First-principles data

Within PBEsol at r2SCAN's lattice, interstitial C next to interstitial C in C in Fd-3m (charge +1, C2h symmetry, local vibrational mode: the highest of 5 found about its light atoms, shared by the defect's C and C) (remark: the defect has a further local mode, which wasn't calculated) is found to have a harmonic wavenumber of 1936 cm-1.
Within HISS, Rh incorporated on the Zr sublattice in m-zirconium oxide (M<sub>tot</sub> = 3 μ_B at q = +2, M<sub>tot</sub> = 2 μ_B at q = +1) (remark: the same atoms are lower as another defect; the host itself traps this carrier about as well; this method missed its lab check) is found to have a transition level above valence band (+2/+1) of 0.91 eV and a transition level below conduction band (+2/+1) of 5.22 eV.
the gas-phase ion-pair formation e⁻ + La(tBu)Cl2 → La(tBu)Cl⁺ (rearranged) + Cl⁻ + e⁻ was studied in ωB97M-V//ωB97X-D3(BJ) (remark: not checked against measurements), where its thermochemical threshold energy at 0 K equals 6.87 eV.
Interstitial Ni (Ni<sub>i</sub>) diffusion in cubic tungsten mononitride in Pm-3m was studied in RPBE on r2SCAN geometries (remark: not checked against measurements; a lower path may be missing), where its migration barrier (in all three dimensions) equals 5.20 eV and its solution energy at the highest saddle (against bulk Ni) equals 7.00 eV.
Within LC-ωPBE-D3(BJ)/SMD//B3LYP-D4, the aqueous-phase reaction of the OH⁻ anion with the cyclic silicon nitride cluster Si(OH)<sub>2</sub>NH(SiH<sub>2</sub>NH)<sub>3</sub> that breaks the Si–N bond of Si(OH)<sub>2</sub>-NH (microsolvated by 3 extra waters, 1 mol/L etchant, associative route) (remark: this method missed its lab check; the change with temperature is unreliable; ωB97M-V's Si-N barriers are far below those from measured etch rates) is found to have a log10 of the Eyring rate per bond in s⁻¹ (80 °C, 1 mol/L of etchant) of 2.0.
Within HSE06, the complex formed by N incorporated on the O sublattice and N incorporated on the O sublattice in rutile stannic oxide in P4<sub>2</sub>/mnm (charge-state-specific ground-state geometry) (remark: its two charges lie on unlike sites or axes; not checked against measurements) is found to have a transition level above valence band (+2/0) of 1.97 eV, a pressure coefficient of the transition level's height above the valence band (+2/0) of 0 meV/GPa and a pressure coefficient of the transition level's depth below the conduction band (+2/0) of 55 meV/GPa.
Within LDA, α-PbO2-type TiO2 with 1 C for Ti in 8 formula units (stress-free) (remark: the same calculation in r2SCAN+rVV10 missed its lab check; these methods wrongly put other TiO2 phases below rutile; the α-PbO2-type cell's phonons weren't tested) is found to have an energy relative to the rutile phase of 18.3 meV per formula unit.
Within HSE06 on r2SCAN+rVV10 geometries, a free-standing (001) slab of polar orthorhombic (Pca21) Hf<sub>0.5</sub>Zr<sub>0.5</sub>O<sub>2</sub> with 4 cation layers (polar axis ∥ c, alternating Hf/Zr planes, 2 H<sub>2</sub>O added per face per 26 Å², +/− faces from as-cut P) (remark: the same calculation in r2SCAN+rVV10 missed its lab check; the film left that phase as it relaxed, and what it became depends on the search; rough, as the bare film leaves this phase) is found to have an energy change from the bare film (per H2O taken up, negative if favorable) of -1.224 eV.
the gas-phase reaction SiH3(vinyl) → SiH4 + C2H2 was studied in CCSD(T)//PBE0-D3(BJ) (remark: not checked against measurements), where its reaction enthalpy at 298 K equals 166.5 kJ/mol.
Within optB86b-vdW on r2SCAN geometries, Au impurity in tetragonal tungsten disilicide in I4/mmm (chemical-potential range limited by precipitation of the pure elements or by vacancies forming spontaneously, without other compounds as competing phases) (remark: not checked against measurements; may not be converged with the cell's size; this route is in doubt) is found to have an equilibrium activation energy of diffusion as an interstitial, from its most stable site (W-rich) of 5.65 eV and an equilibrium activation energy of diffusion as an interstitial, from its most stable site (Si-rich) of 5.19 eV.
Within RPBE, hexagonal aluminum nitride in P6<sub>3</sub>mc (hexagonal wurtzite, tensile loading parallel to [10-11], cell otherwise free to deform) (remark: the same calculation in r2SCAN missed its lab check) is found to have an ideal tensile strength (first peak of the true stress) of 39.3 GPa.
S atom adsorbed on the surface of a freestanding 1T-ZrS<sub>2</sub> monolayer was studied in HSE06, where its most stable charge with Fermi level in mid gap equals 0.00 e, its highest stable charge equals 2 e and its lowest stable charge equals -2 e.
Within DLPNO-CCSD(T)/CBS//B3LYP-D4 plus ωB97M-V/SMD solvation with no outer waters, the reaction of [SiO(OH)<sub>3</sub>]⁻ with C<sub>2</sub>H<sub>4</sub>O<sub>3</sub> in water to give [Si(C<sub>2</sub>H<sub>2</sub>O<sub>3</sub>)(OH)<sub>3</sub>]⁻ and H<sub>2</sub>O (ligand, in any protonation state: glycolate) (remark: not checked against measurements, and ωB97M-V/SMD's mean absolute error on binding constants is 8.1 log units) is found to have a log10 of the equilibrium constant at 25 °C of 9.8.
Within HSE06 on r2SCAN+rVV10 geometries, rock salt Al0.67Sc0.33N with Y on 4.17% of the cation sites (stress-free, one quasi-random Al30Sc16Y2N48 cell) (remark: not checked against measurements) is found to have a highest filled level relative to the wurtzite phase's (aligned at the anions) of 1.18 eV and a lowest empty level relative to the wurtzite phase's (aligned at the anions) of -1.04 eV.
SiCl2N(CH3)2 adsorbed on Si-terminated NbSi2(10-12) was studied in rev-vdW-DF2, where its net Bader charge on the adsorbate equals -0.58 e, its work function change on adsorption (one adsorbate per 1.53 nm²) equals -0.24 eV and its highest harmonic wavenumber of the adsorbate equals 3055 cm-1.
Within optB88-vdW//rev-vdW-DF2, Si3H8 adsorbed on Si-terminated C49-TiSi2(021) (axes a < c < b) (remark: the same calculation in rev-vdW-DF2 missed its lab check on binding energies; an adsorbate has partly split) is found to have a harmonic free energy of adsorption at 10 Pa (200 °C) of 0.53 eV, a harmonic free energy of adsorption at 10 Pa (300 °C) of 0.82 eV and a harmonic free energy of adsorption at 10 Pa (400 °C) of 1.10 eV.
Within PBEsol, Co incorporated on the Rh sublattice in cubic rhodium aluminide in Pm-3m (remark: not checked against measurements; it's magnetic in only some functionals) is found to have a formation energy relative to that of Co's most stable site (extreme Rh-rich limit, where a native defect costs no energy) of 0.83 eV, a formation energy relative to that of Co's most stable site (extreme Al-rich limit, where a native defect costs no energy) of 0.00 eV and a formation energy relative to that of Co's most stable site (chemical potentials midway between their two extremes) of 0.00 eV.
[B(C<sub>3</sub>H<sub>3</sub>O<sub>4</sub>)(OH)<sub>2</sub>(H<sub>2</sub>O)]⁰(aq) (tetrahedral, singlet, ligand bound by 1 carboxyl O, protonated at carboxyl O; ligand, in any protonation state: malonate) was studied in ωB97M-V/SMD//B3LYP-D4 with no outer waters, where its Wiberg bond order from B to the ligand's carboxyl O equals 0.69, its Wiberg bond order from B to hydroxide equals 0.92 and its Wiberg bond order from B to water equals 0.46.
Within r2SCAN+rVV10, the reaction Si-O + HF → Si-F + H-O of one molecule with one Si-O bond in hydrogen-free a-SiOC containing 9 at.% carbon (Si<sub>42</sub>C<sub>10</sub>O<sub>64</sub> cell) (at the bond giving the lowest saddle point located) (remark: barely checked against measurements; the glass is a bond-switching model; probably about 0.2 eV too low, to judge by coupled cluster on molecules) is found to have an activation barrier (from the molecule's lowest state beside the bond) of 0.38 eV.
Within scalar-relativistic r2SCAN, an isolated neutral Xe–Re atom pair (lowest electronic state found, classical scattering, repulsive part of the potential, Re projectile on a stationary Xe target, lab-frame energy) (remark: not checked against measurements) is found to have a nuclear stopping cross section (at 242 eV) of 694 eV Å², a nuclear stopping cross section (at 725 eV) of 1350 eV Å², a nuclear stopping cross section (at 2418 eV) of 2560 eV Å² and a nuclear stopping cross section (at 7255 eV) of 4310 eV Å².
H<sub>2</sub>O* + Br* → HBr* + OH* on Si-terminated tetragonal MoSi<sub>2</sub>(112) was studied in r2SCAN+rVV10//rev-vdW-DF2 (remark: the same calculation in rev-vdW-DF2 missed its lab check; a lower minimum lies just before the saddle; the top lies below the separated reactants or products), where its activation barrier from the separately adsorbed reactants equals 0.31 eV.
Within r2SCAN, a Ga atom (bonded to 4 O; to 5 O without the defect; 2.42 Å from the defect) at an O vacancy (charge 0; the missing O was bonded to 2 In and 1 Ga; nearest metals In at 1.7 Å, In at 1.8 Å, Ga at 2.4 Å, Ga at 3.5 Å and In at 3.7 Å) in InGaZnO<sub>4</sub> (amorphous, quench rate = 270 K/ps) (remark: not checked against measurements; a learned potential made the glass; includes a lasting rearrangement of the glass; with the core hole its sign may differ) is found to have an initial-state Ga 1s binding-energy shift (relative to its element's mean in the defect-free film) of 0.61 eV and an initial-state Ga 1s binding-energy shift (relative to the same atom without the defect) of 0.90 eV.
the reaction Rh(cod)* + O* → Rh* + cyclo[CH(O)CH2CH2CHCHCH2CH2CH]* on Rh(211) (cod: 1,5-cyclooctadiene) was studied in harmonic transition-state theory on optB88-vdW//rev-vdW-DF2 (remark: the same calculation in rev-vdW-DF2 missed its lab check on barriers; the saddle has no imaginary mode on a rigid slab; the saddle is only one stage's, and another may be higher; DFT didn't follow the whole path), where its log10 of the forward rate constant in s⁻¹ (200 °C, per site at unit coverages) equals -17.2, its log10 of the forward rate constant in s⁻¹ (300 °C, per site at unit coverages) equals -12.3, its log10 of the forward rate constant in s⁻¹ (400 °C, per site at unit coverages) equals -8.9 and its log10 of the backward rate constant in s⁻¹ (300 °C, per site at unit coverages) equals -2.5.
A surface Si atom (bonded to H and 2 Si, and to F of the adsorbate; 0.1 Å above the adsorbate-free surface's top heavy atom; one of 2 alike) beside reacted XeF2 (split into Xe (with no bond to the surface) and 2 × F (on Si)) on dimerized Si(100) (2×1) with a monolayer of H, one on each dimer atom (areal coverage of 0.85 per square nanometer) was studied in r2SCAN+rVV10 (remark: other products may be lower), where its bond length Si-H equals 1.48 Å, its bond length Si-Si equals 2.35 Å and its bond length Si-F (to the adsorbate) equals 1.62 Å.